Relaxed structures from a DFT study of these cases:
- C on Ga's site with added H near the interface of Al2O3 on GaN(0001)
- C on Ga's site near the interface of Al2O3 on GaN(0001)

They can include metastable forms and reference structures, such as a clean host or a free molecule. Learned potentials proposed many of the starting structures, and made any amorphous part.

A periodic cell (Al52CGa74H5N75O79), relaxed in r2SCAN:
286
Lattice="11.4785 0 0 -0.4415 11.47 0 -0.3313 -0.3754 23.6772" pbc="T T T"
N 7.857 5.498 0.04
N 0.793 10.09 0.034
N 8.74 2.457 0.112
N 2.527 4.005 0.082
N 10.952 4.787 0.118
N 6.539 0.174 0.241
N 0.338 1.69 0.188
N 4.748 6.268 0.167
N 1.687 7.062 0.246
N 6.959 8.558 0.155
N 3.904 9.369 0.188
N 10.039 7.833 0.29
N 9.152 10.89 0.283
Ga 5.159 1.486 0.676
Ga 2.161 2.195 0.699
Ga 7.354 3.738 0.673
Ga 2.545 10.629 0.738
Ga 10.475 3.011 0.764
Ga 4.313 4.472 0.751
Ga 1.223 5.242 0.792
Ga 9.573 6.002 0.796
Ga 6.554 6.753 0.772
Ga 3.484 7.578 0.817
Ga 0.34 8.354 0.817
Ga 5.665 9.83 0.833
Ga 10.964 11.34 0.789
Ga 8.302 0.733 0.854
Ga 8.681 9.087 0.885
N 5.187 1.445 2.671
N 2.118 2.205 2.672
N 10.506 2.972 2.719
N 7.397 3.73 2.676
N 4.312 4.498 2.714
N 1.229 5.261 2.733
N 9.61 6.011 2.745
N 6.533 6.795 2.734
N 2.54 10.628 2.706
N 10.958 11.38 2.735
N 8.294 0.692 2.785
N 3.44 7.574 2.758
N 0.351 8.322 2.752
N 8.722 9.099 2.811
N 5.642 9.86 2.776
Ga 3.434 0.94 3.344
Ga 5.642 3.221 3.335
Ga 6.512 0.191 3.375
Ga 0.362 1.703 3.354
Ga 8.73 2.488 3.369
Ga 2.554 3.981 3.355
Ga 10.944 4.751 3.38
Ga 7.839 5.5 3.359
Ga 4.765 6.281 3.359
Ga 1.676 7.038 3.377
Ga 10.052 7.798 3.374
Ga 6.955 8.576 3.411
Ga 3.861 9.368 3.385
Ga 0.794 10.102 3.369
Ga 9.19 10.888 3.404
N 6.531 0.188 5.327
N 3.424 0.936 5.312
N 0.367 1.695 5.319
N 8.747 2.471 5.326
N 5.644 3.227 5.298
N 2.553 3.989 5.312
N 10.945 4.747 5.333
N 7.845 5.518 5.312
N 4.761 6.306 5.313
N 1.669 7.027 5.319
N 10.051 7.795 5.32
N 0.777 10.068 5.31
N 6.965 8.605 5.357
N 3.838 9.384 5.357
N 9.221 10.887 5.368
Ga 4.323 4.513 5.931
Ga 0.337 8.284 5.939
Ga -0.028 -0.094 5.962
Ga 8.309 0.683 5.966
Ga 5.192 1.45 5.953
Ga 2.122 2.22 5.984
Ga 10.515 2.963 5.97
Ga 7.41 3.739 5.955
Ga 1.23 5.25 5.983
Ga 9.608 6.016 5.966
Ga 6.535 6.805 5.954
Ga 3.422 7.572 5.95
Ga 8.757 9.089 5.975
Ga 5.623 9.882 5.969
Ga 2.483 10.648 5.968
N 0.2 -0.106 7.943
N 8.366 0.649 7.918
N 5.196 1.45 7.9
N 2.135 2.245 7.942
N 10.523 2.954 7.929
N 7.425 3.736 7.902
N 4.334 4.538 7.873
N 1.221 5.233 7.944
N 9.602 6.007 7.913
N 6.555 6.838 7.894
N 3.404 7.595 7.893
N 0.314 8.143 7.88
N 8.792 9.097 7.922
N 5.566 9.906 7.914
N 2.253 10.741 7.953
H 0.533 9.057 8.258
Ga 5.649 3.25 8.519
Ga 4.782 6.333 8.496
Ga 6.971 8.645 8.523
Ga 6.544 0.206 8.568
Ga 8.749 2.453 8.553
Ga 2.599 4.009 8.568
Ga 10.909 4.758 8.591
Ga 7.844 5.531 8.57
Ga 1.694 6.994 8.61
Ga 10.046 7.752 8.638
Ga 3.772 9.381 8.557
C 0.958 10.877 8.633
Ga 9.29 10.854 8.577
Ga 3.459 1.016 8.661
Ga 0.393 1.783 8.66
N 0.911 10.756 9.919
N 5.654 3.263 10.438
N 4.818 6.33 10.41
N 7.02 8.694 10.446
N 6.518 0.26 10.505
N 8.748 2.466 10.484
N 2.632 3.963 10.524
N 7.846 5.553 10.525
N 1.745 6.952 10.546
N 3.858 9.364 10.458
N 9.254 10.9 10.493
N 3.444 0.909 10.582
N 0.35 1.742 10.63
N 10.883 4.77 10.557
N 10.15 7.788 10.564
Ga 1.239 5.192 11.031
Ga 5.634 9.934 11.047
Ga 7.408 3.743 11.061
Ga 4.4 4.57 11.074
Ga 6.541 6.89 11.07
Ga 3.494 7.57 11.087
Ga 8.836 9.112 11.092
Ga -0.051 -0.123 11.199
Ga 8.306 0.675 11.171
Ga 5.164 1.524 11.191
Ga 2.17 2.201 11.235
Ga 10.465 2.981 11.163
Ga 2.41 10.442 11.203
Ga 9.576 6.073 11.29
Ga 0.564 8.361 11.402
H 8.377 0.585 12.7
O 6.601 7.403 12.832
O 7.324 3.383 12.882
O 4.785 4.792 12.918
O 1.094 5.004 12.861
O 3.889 7.502 12.887
O 9.088 8.983 12.926
O 5.334 9.994 12.86
O 4.815 1.956 12.96
O -0.206 10.755 12.98
O 1.839 2.445 13.069
O 10.382 3.008 13.093
O 9.026 6.131 13.14
O 2.556 10.905 13.079
O 0.178 7.794 13.308
Al 8.159 7.69 13.67
Al 5.611 3.331 13.751
Al 0.499 3.568 13.809
Al 5.3 8.382 13.799
Al 8.722 2.911 13.895
Al 4.027 6.067 13.926
Al 4.167 10.893 13.909
Al 0.828 6.333 13.992
Al 10.601 9.211 14.04
Al 1.134 11.204 14.26
Al 2.844 2.431 14.552
O 8.633 1.335 14.745
O -0.315 5.197 14.849
O 2.435 6.174 14.781
Al 9.317 5.733 14.92
O 6.962 8.629 14.857
O 5.515 0.463 15.009
O 4.116 3.632 15.003
O 4.24 9.422 14.954
O 0.381 0.832 15.11
O 5.085 6.867 15.059
O 9.586 7.611 15.123
O 3.015 0.782 15.247
O 6.635 2.98 15.239
O 8.96 4.013 15.204
O 0.7 9.709 15.215
O 9.453 10.248 15.192
Al 10.124 0.508 15.353
O 1.356 3.164 15.387
Al 7.004 1.172 15.585
O 7.51 5.932 15.683
Al 7.972 9.641 15.934
Al 6.496 7.327 16.128
Al 7.45 4.215 16.311
Al 4.481 0.841 16.495
Al 2.407 6.489 16.523
O 7.262 11.098 16.548
Al 0.615 1.962 16.624
Al -0.184 5.037 16.642
Al 4.053 9.157 16.642
Al 4.343 3.976 16.734
O 10.323 1.406 16.849
O 2.553 8.228 16.824
O 0.741 6.446 16.924
Al 0.969 9.16 16.866
O 9.717 5.821 16.985
Al 9.602 7.607 17.021
O 7.958 8.29 17.1
O 6.134 1.428 17.206
O 3.813 2.38 17.284
O 5.306 8.055 17.346
O 5.917 4.521 17.39
O 3.236 5.227 17.435
O 10.77 8.894 17.421
O -0.058 3.525 17.522
O 3.96 10.749 17.452
O 8.496 3.807 17.791
Al 9.573 2.454 18.026
Al 7.147 0.365 18.07
O 1.501 1.387 18.104
O 1.55 9.869 18.47
Al 9.052 5.353 18.704
O 8.49 1.186 18.76
Al 3.297 2.326 18.968
O 9.694 7.235 19.014
Al 5.06 7.681 19.061
Al 10.262 9.296 19.107
Al 1.52 -0.014 19.206
Al 5.885 4.641 19.212
O 5.899 10.793 19.242
O 2.122 3.677 19.348
Al 4.082 10.656 19.347
O -0.639 11.015 19.308
Al 0.299 3.462 19.396
Al 2.919 5.323 19.376
O 4.642 6.016 19.443
O 3.735 8.816 19.425
O 8.675 10.119 19.361
O 10.56 2.186 19.519
O 10.698 4.957 19.467
O 1.67 6.648 19.467
O 3.388 0.61 19.6
Al 1.933 8.454 19.644
Al 9.852 0.494 19.68
O 4.799 3.274 19.681
O 7.529 5.211 19.715
Al -0.198 6.67 19.815
O 6.486 8.094 19.939
Al 7.103 9.685 19.861
O 0.11 8.511 20.078
O 1.572 -0.273 21.139
O 0.532 3.619 21.319
O 3.035 5.135 21.307
O 3.974 10.626 21.323
O 9.314 0.627 21.416
O 6.724 2.083 21.351
O 5.799 4.77 21.538
O 2.033 8.657 21.471
O 3.399 2.287 21.559
Al 5.233 2.939 21.557
O 8.955 3.857 21.584
O 10.782 6.324 21.561
O 7.23 9.76 21.635
Al 3.162 0.459 21.672
Al 7.596 5.132 21.652
O 8.012 6.923 21.731
O 10.02 9.263 21.745
O 4.823 7.646 21.751
Al 0.468 9.595 21.758
Al 8.343 2.131 21.897
Al 2.23 3.642 21.87
Al 10.602 4.522 21.908
Al 6.623 8.072 21.889
Al 4.471 5.899 21.977
Al 3.659 9.009 22.007
Al 9.622 7.528 22.139
Al 8.755 10.476 22.14
H -0.013 1.296 22.843
H 6.244 -0.233 22.897
H 1.36 6.713 22.903
N 3.093 0.512 23.652
N 5.258 2.866 23.655

A periodic cell (Al52CGa74H5N75O79), relaxed in r2SCAN:
286
Lattice="11.4785 0 0 -0.4415 11.47 0 -0.3313 -0.3754 23.6772" pbc="T T T"
N 7.85 5.505 0.039
N 0.787 10.099 0.027
N 8.728 2.464 0.109
N 2.518 4.014 0.08
N 10.941 4.798 0.11
N 6.531 0.18 0.245
N 0.327 1.7 0.185
N 4.742 6.277 0.164
N 1.682 7.075 0.237
N 6.952 8.566 0.157
N 3.898 9.377 0.189
N 10.033 7.843 0.283
N 9.143 10.898 0.278
Ga 5.15 1.493 0.677
Ga 2.151 2.203 0.696
Ga 7.344 3.747 0.675
Ga 4.309 4.481 0.743
Ga 2.537 10.636 0.74
Ga 10.462 3.024 0.756
Ga 1.212 5.258 0.78
Ga 9.565 6.014 0.796
Ga 6.548 6.761 0.774
Ga 3.477 7.586 0.817
Ga 0.333 8.364 0.814
Ga 5.658 9.836 0.839
Ga 10.956 11.344 0.781
Ga 8.293 0.739 0.856
Ga 8.675 9.095 0.885
N 5.175 1.451 2.676
N 2.102 2.218 2.673
N 10.484 2.99 2.708
N 7.382 3.741 2.678
N 4.309 4.508 2.705
N 1.211 5.283 2.717
N 9.599 6.026 2.744
N 6.526 6.803 2.736
N 0.342 8.337 2.744
N 2.531 10.638 2.708
N 10.944 11.382 2.724
N 8.282 0.699 2.788
N 3.432 7.584 2.758
N 8.713 9.108 2.81
N 5.633 9.867 2.782
Ga 3.42 0.948 3.34
Ga 0.327 1.708 3.322
Ga 5.629 3.226 3.338
Ga 2.542 4.014 3.321
Ga 6.501 0.197 3.38
Ga 8.713 2.499 3.367
Ga 10.931 4.768 3.378
Ga 7.833 5.511 3.365
Ga 4.758 6.291 3.358
Ga 1.66 7.058 3.381
Ga 10.05 7.812 3.386
Ga 6.949 8.583 3.416
Ga 3.85 9.377 3.391
Ga 0.784 10.11 3.377
Ga 9.18 10.893 3.406
N 6.514 0.193 5.339
N 3.39 0.962 5.324
N 0.308 1.701 5.28
N 8.719 2.48 5.325
N 5.626 3.221 5.308
N 2.539 4.04 5.272
N 10.932 4.763 5.331
N 7.838 5.522 5.318
N 4.756 6.309 5.312
N 1.658 7.051 5.311
N 10.047 7.813 5.32
N 0.771 10.086 5.308
N 6.955 8.611 5.363
N 3.828 9.397 5.368
N 9.208 10.893 5.371
Ga 2.051 2.283 5.832
Ga 4.311 4.516 5.921
Ga 3.406 7.572 5.943
Ga -0.037 -0.095 5.962
Ga 8.3 0.688 5.965
Ga 5.167 1.447 5.96
Ga 10.483 2.985 5.96
Ga 7.391 3.748 5.963
Ga 1.211 5.29 5.987
Ga 9.605 6.044 5.982
Ga 6.529 6.809 5.956
Ga 0.332 8.306 6.036
Ga 8.754 9.09 5.982
Ga 5.615 9.882 5.978
Ga 2.465 10.656 5.978
H 2.517 1.522 7.841
N 1.949 2.359 7.809
N 8.382 0.649 7.924
N 5.21 1.407 7.928
N 10.475 2.976 7.92
N 7.394 3.732 7.915
N 4.331 4.504 7.869
N 1.22 5.233 7.945
N 9.59 6.027 7.927
N 6.545 6.828 7.897
N 3.404 7.55 7.883
N 0.341 8.235 7.901
N 8.783 9.095 7.929
N 5.569 9.896 7.932
N 0.196 -0.105 7.954
N 2.252 10.766 7.978
Ga 5.633 3.228 8.548
Ga 4.778 6.305 8.489
Ga 6.985 8.625 8.532
Ga 6.612 0.176 8.588
Ga 0.289 1.772 8.649
Ga 8.724 2.464 8.559
Ga 2.596 4.037 8.561
Ga 10.902 4.782 8.58
Ga 7.848 5.537 8.572
Ga 1.621 7.068 8.585
Ga 10.15 7.809 8.617
Ga 3.793 9.283 8.564
Ga 9.307 10.833 8.575
C 0.936 10.841 8.66
Ga 3.782 0.636 8.915
N 0.902 10.752 9.938
N 4.822 6.302 10.402
N 6.498 0.255 10.538
N 8.737 2.46 10.493
N 5.654 3.245 10.47
N 2.631 3.94 10.504
N 7.849 5.554 10.532
N 1.742 6.919 10.543
N 7.015 8.687 10.457
N 3.842 9.33 10.465
N 9.245 10.897 10.495
N 0.33 1.747 10.606
N 10.876 4.768 10.556
N 10.179 7.801 10.58
N 3.468 0.889 10.692
Ga 1.235 5.167 11.02
Ga 7.41 3.749 11.071
Ga 4.394 4.555 11.08
Ga 6.537 6.88 11.073
Ga 3.493 7.518 11.086
Ga 8.836 9.106 11.094
Ga 5.612 9.916 11.066
Ga -0.062 -0.113 11.19
Ga 8.305 0.667 11.183
Ga 2.152 2.179 11.194
Ga 10.455 2.989 11.164
Ga 5.166 1.542 11.294
Ga 9.581 6.082 11.286
Ga 2.256 10.16 11.317
Ga 0.55 8.271 11.404
H 8.374 0.576 12.711
O 6.592 7.387 12.836
O 7.316 3.364 12.891
O 4.806 4.816 12.906
O 1.114 4.976 12.859
O 3.879 7.48 12.894
O 9.079 8.971 12.93
O 5.314 9.971 12.875
O 4.707 2.049 13.041
O 1.838 2.405 13.025
O -0.201 10.727 12.956
O 10.393 2.996 13.094
O 9.025 6.124 13.142
O 2.546 10.849 13.103
O 0.169 7.764 13.294
Al 8.148 7.677 13.67
Al 5.623 3.389 13.783
Al 0.536 3.525 13.798
Al 5.293 8.356 13.807
Al 8.734 2.906 13.898
Al 4.017 6.046 13.946
Al 4.143 10.848 13.945
Al 0.829 6.306 13.986
Al 10.589 9.185 14.048
Al 1.127 11.184 14.255
Al 2.953 2.404 14.437
O 8.64 1.333 14.747
O 2.424 6.177 14.792
O -0.309 5.191 14.856
Al 9.325 5.731 14.921
O 6.959 8.618 14.857
O 5.53 0.45 14.986
O 4.125 3.702 14.999
O 4.241 9.391 14.979
O 0.39 0.815 15.095
O 5.085 6.851 15.067
O 9.596 7.615 15.123
O 3.051 0.769 15.219
O 8.958 4.012 15.203
O 0.689 9.686 15.208
O 9.451 10.246 15.186
O 6.634 2.981 15.252
O 1.422 3.129 15.342
Al 10.133 0.504 15.354
Al 7.01 1.165 15.579
O 7.512 5.931 15.676
Al 7.972 9.634 15.928
Al 6.495 7.32 16.134
Al 7.453 4.217 16.317
Al 4.49 0.84 16.485
Al 2.396 6.494 16.532
O 7.268 11.092 16.544
Al 0.657 1.972 16.592
Al -0.185 5.054 16.648
Al 4.337 3.992 16.737
Al 4.052 9.151 16.668
O 10.35 1.423 16.831
O 2.551 8.228 16.838
O 0.727 6.473 16.931
Al 0.961 9.148 16.866
O 9.71 5.822 16.98
Al 9.602 7.609 17.027
O 7.956 8.286 17.098
O 6.139 1.419 17.196
O 3.827 2.385 17.269
O 5.916 4.532 17.394
O 3.226 5.235 17.445
O 5.308 8.047 17.356
O 10.76 8.906 17.422
O -0.019 3.536 17.501
O 3.964 10.754 17.453
O 8.504 3.807 17.79
Al 9.584 2.453 18.009
Al 7.154 0.361 18.064
O 1.523 1.389 18.088
O 1.545 9.872 18.465
O 8.501 1.187 18.741
Al 9.05 5.354 18.704
Al 3.292 2.324 18.948
O 9.692 7.235 19.009
Al 5.06 7.682 19.071
Al 10.263 9.308 19.108
Al 1.524 -0.009 19.197
Al 5.881 4.644 19.216
O 5.903 10.798 19.242
O 2.126 3.676 19.349
O -0.637 11.026 19.302
Al 0.305 3.47 19.383
O 10.704 4.962 19.45
Al 2.918 5.325 19.381
O 3.736 8.824 19.419
O 8.675 10.126 19.362
Al 4.087 10.665 19.351
O 10.568 2.194 19.503
O 4.639 6.02 19.451
O 1.669 6.652 19.469
O 3.391 0.615 19.599
Al 1.933 8.459 19.641
Al 9.856 0.505 19.677
O 4.793 3.276 19.676
O 7.527 5.215 19.714
Al -0.2 6.675 19.81
O 6.488 8.098 19.942
Al 7.104 9.689 19.862
O 0.108 8.516 20.075
O 1.572 -0.266 21.133
O 6.717 2.085 21.344
O 0.527 3.626 21.312
O 3.031 5.139 21.308
O 3.974 10.633 21.324
O 9.312 0.637 21.41
O 5.795 4.773 21.533
O 2.032 8.665 21.466
O 3.396 2.291 21.563
Al 5.225 2.941 21.552
O 8.95 3.861 21.579
O 10.773 6.327 21.551
O 7.226 9.768 21.635
Al 3.159 0.466 21.671
Al 7.592 5.138 21.652
O 8.007 6.929 21.73
O 4.818 7.654 21.747
O 10.016 9.272 21.739
Al 0.466 9.603 21.755
Al 8.333 2.137 21.895
Al 2.225 3.645 21.867
Al 10.596 4.527 21.904
Al 6.619 8.079 21.892
Al 4.468 5.905 21.974
Al 3.656 9.016 22.01
Al 9.617 7.535 22.134
Al 8.751 10.485 22.136
H -0.022 1.306 22.841
H 6.235 -0.228 22.901
H 1.359 6.731 22.894
N 3.085 0.519 23.653
N 5.252 2.871 23.652

A periodic cell (Al52CGa74H5N75O79), relaxed in r2SCAN:
286
Lattice="11.4785 0 0 -0.4415 11.47 0 -0.3313 -0.3754 23.6772" pbc="T T T"
N 7.855 5.506 0.038
N 0.791 10.097 0.033
N 8.739 2.463 0.115
N 2.523 4.012 0.084
N 10.95 4.794 0.125
N 6.539 0.18 0.245
N 0.336 1.697 0.193
N 4.745 6.275 0.169
N 1.685 7.07 0.245
N 6.957 8.565 0.155
N 3.902 9.375 0.188
N 10.036 7.841 0.288
N 9.152 10.896 0.285
Ga 5.157 1.491 0.682
Ga 2.159 2.201 0.708
Ga 7.354 3.746 0.677
Ga 2.542 10.635 0.745
Ga 10.474 3.017 0.774
Ga 4.311 4.48 0.753
Ga 1.221 5.253 0.799
Ga 9.571 6.013 0.804
Ga 6.552 6.761 0.777
Ga 3.48 7.586 0.823
Ga 0.337 8.362 0.823
Ga 5.662 9.835 0.838
Ga 10.963 11.345 0.796
Ga 8.303 0.738 0.862
Ga 8.68 9.094 0.893
N 5.189 1.454 2.676
N 2.118 2.214 2.679
N 10.508 2.982 2.725
N 7.401 3.743 2.676
N 4.313 4.51 2.713
N 1.228 5.276 2.736
N 9.612 6.026 2.749
N 6.534 6.807 2.738
N 2.541 10.637 2.709
N 10.959 11.387 2.738
N 8.298 0.699 2.792
N 3.439 7.585 2.76
N 0.352 8.335 2.751
N 8.723 9.111 2.817
N 5.641 9.868 2.778
Ga 5.645 3.234 3.331
Ga 6.516 0.195 3.378
Ga 3.434 0.946 3.352
Ga 0.359 1.707 3.363
Ga 8.731 2.498 3.374
Ga 2.553 3.997 3.354
Ga 10.944 4.765 3.388
Ga 7.844 5.516 3.366
Ga 4.764 6.296 3.364
Ga 1.672 7.057 3.393
Ga 10.06 7.814 3.393
Ga 6.957 8.588 3.421
Ga 3.859 9.378 3.394
Ga 0.794 10.109 3.385
Ga 9.197 10.896 3.42
N 6.541 0.192 5.33
N 3.428 0.945 5.325
N 0.363 1.699 5.329
N 8.749 2.482 5.329
N 5.653 3.247 5.29
N 2.554 4.01 5.306
N 10.946 4.762 5.338
N 7.853 5.536 5.316
N 4.764 6.323 5.316
N 1.67 7.049 5.324
N 10.057 7.818 5.328
N 0.782 10.083 5.313
N 6.964 8.623 5.367
N 3.837 9.397 5.364
N 9.234 10.899 5.386
Ga 5.209 1.467 5.93
Ga 4.325 4.528 5.921
Ga 8.319 0.691 5.971
Ga 2.118 2.243 5.961
Ga 10.518 2.978 5.972
Ga 7.42 3.758 5.951
Ga 1.229 5.28 5.989
Ga 9.619 6.046 5.98
Ga 6.539 6.82 5.956
Ga 3.416 7.585 5.963
Ga 0.342 8.307 6.043
Ga 8.763 9.098 5.989
Ga 5.615 9.89 5.986
Ga 2.476 10.647 5.985
Ga -0.451 11.374 5.996
N 8.374 0.656 7.926
N 5.224 1.475 7.874
N 2.129 2.278 7.915
N 10.528 2.962 7.934
N 7.439 3.756 7.899
N 4.341 4.549 7.865
N 1.226 5.246 7.946
N 9.603 6.035 7.926
N 6.554 6.853 7.897
N 3.405 7.606 7.907
N 0.34 8.252 7.913
N 8.782 9.109 7.939
N 5.542 9.914 7.939
N 0.231 -0.112 8.001
N 2.266 10.749 7.994
Ga 3.466 1.054 8.534
Ga 8.754 2.464 8.546
Ga 5.665 3.276 8.497
Ga 2.599 4.04 8.547
Ga 4.776 6.348 8.477
Ga 6.967 8.66 8.525
Ga 6.548 0.209 8.555
Ga 0.403 1.786 8.645
Ga 10.912 4.782 8.574
Ga 7.856 5.559 8.559
Ga 1.627 7.078 8.57
Ga 10.144 7.817 8.603
Ga 3.725 9.394 8.589
Ga 9.309 10.854 8.578
C 0.971 10.822 8.698
N 0.951 10.737 9.99
N 5.69 3.309 10.42
N 4.831 6.319 10.397
N 6.508 0.257 10.498
N 3.523 1.161 10.464
N 8.742 2.468 10.483
N 2.643 3.98 10.511
N 7.847 5.58 10.522
N 1.728 6.907 10.534
N 6.996 8.715 10.456
N 3.779 9.356 10.505
N 9.257 10.907 10.501
N 0.356 1.762 10.625
N 10.869 4.772 10.556
N 10.144 7.794 10.579
H 3.401 0.203 10.758
Ga 1.229 5.163 11.014
Ga 7.432 3.775 11.057
Ga 4.409 4.574 11.066
Ga 6.537 6.908 11.063
Ga 3.495 7.507 11.058
Ga 8.814 9.127 11.094
Ga 5.575 9.938 11.055
Ga -0.048 -0.094 11.183
Ga 8.304 0.673 11.165
Ga 5.268 1.595 11.176
Ga 2.141 2.263 11.228
Ga 10.455 2.986 11.154
Ga 9.561 6.068 11.286
Ga 0.441 8.133 11.405
Ga 2.084 9.842 11.451
H 8.349 0.584 12.695
O 6.569 7.404 12.832
O 4.844 1.923 12.941
O 7.318 3.384 12.874
O 4.773 4.778 12.919
O 1.088 4.973 12.856
O 3.865 7.497 12.875
O 9.068 8.968 12.928
O 5.308 10.012 12.868
O -0.204 10.708 12.948
O 2.515 10.878 13.016
O 1.84 2.426 13.064
O 10.374 2.991 13.09
O 9.004 6.127 13.143
O 0.133 7.727 13.305
Al 5.606 3.316 13.749
Al 8.126 7.68 13.666
Al 0.487 3.545 13.809
Al 5.27 8.399 13.795
Al 8.711 2.907 13.891
Al 4.023 6.067 13.915
Al 4.125 10.928 13.9
Al 0.824 6.288 14
Al 10.567 9.172 14.057
Al 1.106 11.176 14.242
Al 2.83 2.406 14.555
O 8.627 1.33 14.739
O 2.433 6.153 14.775
O -0.323 5.167 14.851
Al 9.306 5.732 14.919
O 6.941 8.633 14.855
O 4.196 9.436 14.941
O 5.517 0.457 15.011
O 4.112 3.592 14.996
O 0.371 0.806 15.101
O 5.064 6.877 15.056
O 9.584 7.616 15.121
O 3.034 0.731 15.185
O 6.632 2.974 15.232
O 8.946 4.012 15.198
O 0.681 9.672 15.194
O 9.437 10.242 15.186
Al 10.11 0.499 15.351
O 1.351 3.131 15.381
Al 7.003 1.168 15.585
O 7.494 5.934 15.672
Al 7.956 9.639 15.933
Al 6.48 7.328 16.123
Al 7.441 4.213 16.305
Al 4.49 0.827 16.496
Al 2.405 6.481 16.517
Al 0.599 1.951 16.625
Al -0.199 5.038 16.649
Al 4.039 9.157 16.633
O 7.262 11.1 16.551
Al 4.335 3.958 16.727
O 10.312 1.406 16.84
O 2.546 8.219 16.816
O 0.731 6.452 16.895
Al 0.957 9.14 16.859
O 9.702 5.822 16.972
Al 9.589 7.608 17.026
O 7.943 8.285 17.093
O 6.133 1.428 17.207
O 3.799 2.359 17.272
O 5.295 8.06 17.34
O 5.907 4.512 17.381
O 3.226 5.211 17.422
O 10.756 8.898 17.417
O -0.062 3.52 17.514
O 3.955 10.745 17.451
O 8.491 3.808 17.785
Al 9.569 2.456 18.023
Al 7.147 0.367 18.075
O 1.492 1.367 18.084
O 1.539 9.86 18.459
Al 9.042 5.354 18.701
O 8.488 1.191 18.76
Al 3.301 2.323 18.968
O 9.684 7.233 19.003
Al 5.053 7.684 19.058
Al 10.257 9.3 19.108
Al 1.517 -0.021 19.199
Al 5.878 4.642 19.207
O 5.894 10.795 19.242
O 2.117 3.669 19.337
O -0.643 11.016 19.31
Al 0.294 3.468 19.396
O 10.698 4.964 19.44
Al 2.915 5.318 19.373
O 4.634 6.017 19.425
O 3.726 8.816 19.419
O 8.667 10.122 19.35
Al 4.078 10.655 19.35
O 10.56 2.187 19.514
O 1.663 6.643 19.454
O 3.382 0.608 19.592
Al 1.926 8.45 19.642
Al 9.849 0.497 19.683
O 4.794 3.273 19.671
O 7.522 5.212 19.71
Al -0.208 6.67 19.812
O 6.479 8.097 19.934
Al 7.099 9.687 19.862
O 0.103 8.505 20.072
O 1.571 -0.274 21.134
O 6.723 2.091 21.348
O 0.528 3.633 21.314
O 3.034 5.134 21.3
O 3.967 10.627 21.32
O 9.31 0.63 21.415
O 5.793 4.774 21.53
O 2.027 8.656 21.467
O 3.394 2.289 21.553
Al 5.23 2.942 21.563
O 8.954 3.861 21.582
O 10.769 6.321 21.553
O 7.229 9.762 21.633
Al 3.156 0.461 21.677
Al 7.591 5.136 21.655
O 8.007 6.927 21.725
O 4.817 7.648 21.745
O 10.017 9.267 21.739
Al 0.465 9.599 21.763
Al 8.34 2.135 21.902
Al 2.226 3.645 21.876
Al 10.598 4.525 21.924
Al 6.618 8.075 21.892
Al 4.466 5.902 21.983
Al 3.652 9.01 22.01
Al 9.616 7.531 22.14
Al 8.752 10.479 22.145
H -0.015 1.302 22.849
H 6.245 -0.226 22.901
H 1.359 6.722 22.902
N 3.091 0.519 23.654
N 5.256 2.872 23.654
